First-principles data

## Be2SiAs2Te in I-4m2, #119
r2SCAN+rVV10 results
magnetization M: 0.00 μ_B/atom

## W18TiO38 in P3, #143
r2SCAN+U results
magnetization M: 0.00 μ_B/atom

## Al5Ge3 in Cmcm, #63
r2SCAN meta-GGA results
magnetization M: 0.00 μ_B/atom

## ZnHg2LaBa2 in P4/mmm, #123
r2SCAN meta-GGA results
magnetization M: 0.00 μ_B/atom

## Bi7Ba3K4O21 in P4/mmm, #123
r2SCAN+rVV10 results
magnetization M: 0.00 μ_B/atom

## Na4TeBr2 in Cmmm, #65
r2SCAN meta-GGA results
magnetization M: 0.00 μ_B/atom

## PbGa2Al3TaO11 in P63mc
r2SCAN meta-GGA results
magnetization M: 0.00 μ_B/atom

## HgV2O6 in Pbca
r2SCAN+D4 results
magnetization M: 0.00 μ_B/atom